DFT results

compound  space group  method  formation energy [eV/atom]
HfMoCSi  R3m  revTPSS  -0.48
orthorhombic CrNaO4Y  Pbcm  PBE+U  -2.71